DFT results

a GaCu2Sc3(12-34) slab [#164] was studied in r²SCAN, where its work function equals 3.5 eV.
Within HSE, lutetium orthoaluminate perovskite is found to have a calculated band gap of 7.7 eV.
Within HSE, thallium tetrafluoroaluminate [#15] is found to have a calculated least direct gap of 5.60 eV.
SnGa4Ba4Se12 [#114] was studied in r²SCAN+rVV10, where its density equals 5.20 g/cm³, its energy above competing phases equals -6 meV/atom and its cohesive energy equals 4.11 eV/atom. Experimentally, it has a density of 5.221 g/cm³ (tetragonal, X-ray density).